r²SCAN run on orthorhombic La₉B₃C₆I₅ (Pmmn) finished: calculated density = 5.90 g cm⁻³, signed distance to the hull of all other phases (positive above) = -12 meV/atom, cohesive energy = 5.56 eV/atom, electronic DOS g(EF) = 0.43 per eV per atom
HSE06 run on monoclinic BiTa₃O₉ (P2₁/m) finished: theoretical band gap Eg = 4.27 eV
r²SCAN run on monoclinic FeCo₄Ga (C2/m) finished: largest atomic magnetic moment = 3.01 μ_B, saturation magnetization = 1.67 T, absolute DOS spin polarization at EF = 57 %, energy change from FM to the most stable non-FM ordering = 52 meV per magnetic atom
r2SCAN+rVV10 run on rhombohedral In₂SbSe₂ (R3̄m) finished: formation energy E_f of the most favorable swap defect between two different elements = 2.80 eV
r²SCAN run on hexagonal Mo₃N₄(0001) surface (P6₃mc) finished: surface energy = 0.07 J/m^2
r2SCAN+rVV10 run on NiFeTh3N5 (C2/m) finished: atomic volume = 13.6 A^3/atom
r2SCAN+rVV10 run on orthorhombic thallium uranate(010) surface (Cmce) finished: surface energy = 0.18 J/m^2
r2SCAN+rVV10 run on monoclinic AgMgGaTe₃ (Cm) finished: K0 = 44 GPa
r2SCAN+rVV10 run on triclinic CaBeSi₂S₆ (P1) finished: K0 = 36 GPa
r²SCAN run on trigonal Ca₁₈Ac₉P₈NBr₃₆ (P3m1) finished: formation energy from the elements = -2.12 eV/atom
r²SCAN run on Mg15BeO16 (P42/mmc), (201) surface (remark: perhaps lowered by a distortion) finished: surface energy = 0.01 J/m^2
HSE06 run on xenotime-type lutetium arsenate finished: formation energy from the elements = -2.46 eV/atom